First-principles data

iron cobalt silicide (Fe2Co7Si3) in No. 71; r²SCAN; atomic volume: 10.8 Å3/atom